Simulation summary

ordered W$_{0.5}$Mo$_{0.5}$Co$_3$ [P$\bar{6}$m2, hexagonal] (-1% uniaxial strain along [0001]) was studied in DFT-PBE, where its volume per atom equals 11.5 Å³/atom.
Within CHGNet 0.3.0 (machine-learned potential), ordered Ta$_{0.5}$Nb$_{0.5}$SF$_2$ [P4/mmm, tetragonal] (-3% uniaxial strain along [100]) is found to have a ΔE vs. the undeformed cell of 14.82 meV per atom and a longitudinal stress in uniaxial tension (+) or compression (−) of -7.772 GPa.
Ta2CS [R-3m] was studied in DFT-r2SCAN, where its formation energy from the elements equals -0.79 eV per atom.
CsRbI8 [Pc] (+1% biaxial strain in the (001) plane) was studied in revPBE+D3(BJ), where its calculated minimum vertical band gap equals 1.749 eV.
Pb2GaBiO6 [P4/mmm] was studied in LAK (remark: doubtful), where its density of states N(E) averaged over approximately E$_F$ ± 0.2 eV equals 0.042 states/eV per atom.
Within r²SCAN+D3(BJ), ordered MoS$_{0.5}$Se$_{1.5}$ [P3m1, trigonal] (+2% biaxial strain in the (0001) plane) is found to have a length of lattice vector a of 3.332 Å, a lattice parameter c of 12.72 Å, a density of 6.254 g/cc, an avg. NN distance r$_{NN}$ of 2.501 Å, a shortest S–neighbor distance in the first coordination shell of 2.433 Å and a maximum first-shell S–neighbour separation r$_{max}$ of 2.433 Å.
Measurements on unstrained Co2Ge (hexagonal, P63/mmc) find a band gap of 0 eV (metallic, no gap). Within DFT-PBE, dicobalt germanide [Pnma, orthorhombic] (-0.75% uniaxial strain along [100]) is found to have a calculated E$_g$ of 0.00 eV.
Experimentally, BaTiO3 (P4mm) at ambient pressure has an electron mass of 6.5 m_e. tetragonal perovskite barium titanate (at 5 GPa) was studied in DFT-PBE, where its conduction-band effective mass equals 0.61 mₑ.
Within DFT-PBEsol, cesium auride [Pm$\bar{3}$m, cubic] (-1.5% uniaxial strain along [111]) is found to have a hole conductivity effective mass (directional harmonic mean) of 0.102 mₑ.
ordered Sn$_{0.75}$Ge$_{0.25}$O [P2$_1$, monoclinic] (-3% biaxial strain in the (010) plane) was studied in DFT-r2SCAN, where its calculated minimum vertical band gap equals 1.587 eV.
ZrNbSi$_2$O$_8$ [P1, triclinic] (on the lattice of ZrTiSi2O8) was studied in DFT-PBE, where its avg. NN distance r$_{NN}$ equals 1.699 Å and its average of the 4 shortest interatomic distances from the Nb site equals 1.909 Å.
Within PET-OMat-S (machine-learned potential), Zn$_2$AsI [R3m, rhombohedral] (+2% biaxial strain in the (0001) plane, other dimensions held) (remark: doubtful: it relaxed to a cell whose proportions differ from the given one's by over 8%) is found to have a ΔE vs. the undeformed cell of 7.082 meV per atom and a mean biaxial stress (tension positive) of 1.747 GPa.